crystal & symmetry & system & theory & remark & result \\
\hline
4H-SiC & P63mc & B on Si's site next to a vacancy of C, 4H polytype, charge 0, spin 1/2, on the hexagonal site of C and the quasi-cubic site of Si, about Cs symmetry, nucleus: Si with 4 C at 1.88 Å, 3.04 Å from the atom with the most spin, mean of 2 alike & DFT-HSE06 & - & atomic spin population (Voronoi partitioning) 0.018 electrons; atomic s spin population ρ$_s$ (PAW sphere) 0.003 electrons; p-projected spin magnetization within the atom's PAW sphere 0.005 electrons; d-projected spin magnetization within the atom's PAW sphere 0.004 electrons \\
diamond cubic Si & - & Ge$_{Si}$-Fe$_{i}$ associate, charge +1, spin 3/2, about Cs symmetry, nucleus: Si with 4 Si at 2.33 to 2.39 Å and 1 Fe at 2.47 Å, 2.47 Å from the atom with the most spin & DD-PBE0 on HSE06 geometries & - & atomic spin population (Voronoi partitioning) 0.029 electrons \\
alpha-quartz SiO$_2$ & - & point defect Ag$_{Si}$, charge -2, spin 1/2, about C2 symmetry, nucleus: Si with 4 O at 1.56 to 1.65 Å, 3.16 Å from the atom with the most spin, mean of 2 alike & DD-PBE0 on HSE06 geometries & - & atomic spin population (Voronoi partitioning) 0.003 electrons \\
monoclinic HfO$_2$ & - & C$_{O}$-C$_{O}$ associate, charge -1, spin 1/2, on the O site with 4 Hf at a mean 2.20 Å and the O site with 3 Hf at a mean 2.08 Å, about C1 symmetry, nucleus: Hf with 5 O at 2.03 to 2.21 Å and 2 C at 2.14 to 2.17 Å, 2.14 Å from the atom with the most spin & PBEsol on HSE06 geometries & - & atomic spin population (Voronoi partitioning) 0.013 electrons \\
beta-Si3N4 & P63/m & Ge on N's site, charge 0, spin 1/2, on the N site with 3 Si at a mean 1.73 Å, about C3h symmetry, nucleus: Si with 4 N at 1.71 to 1.74 Å, 4.4 Å from the atom with the most spin, mean of 6 alike & PBEsol on HSE06 geometries & this charge is never the stable one & atomic spin population (Voronoi partitioning) 0.002 electrons \\
zinc-blende GaAs & F$\bar{4}$3m, cubic & V$_{As}$-H$_{i}$ associate, charge +1, spin 1/2, about Cs symmetry, nucleus: Ga with 4 As at 2.45 to 2.46 Å, 4.08 Å from the atom with the most spin & DFT-HSE06 & this charge is never the stable one & atomic spin population (Voronoi partitioning) 0.027 electrons; atomic s spin population ρ$_s$ (PAW sphere) 0.007 electrons; p-projected spin magnetization within the atom's PAW sphere 0.013 electrons; d-projected spin magnetization within the atom's PAW sphere 0.003 electrons \\
wurtzite GaN & - & point defect Ti$_{i}$, charge +3, spin 1/2, about Cs symmetry, nucleus: Ti with 6 N at 1.83 to 2.68 Å and 5 Ga at 2.46 to 2.58 Å, part of the defect and with the most spin & r²SCAN on HSE06 geometries & - & atomic spin population (Voronoi partitioning) 0.812 electrons \\
zinc-blende SiGe & F-43m & interstitial H next to interstitial O, an ordered alloy, charge 0, spin 1/2, about Cs symmetry, nucleus: Si with 4 Ge at 2.38 to 2.40 Å, 2.38 Å from the atom with the most spin & DD-PBE0 on HSE06 geometries & this charge is never the stable one & atomic spin population (Voronoi partitioning) 0.055 electrons \\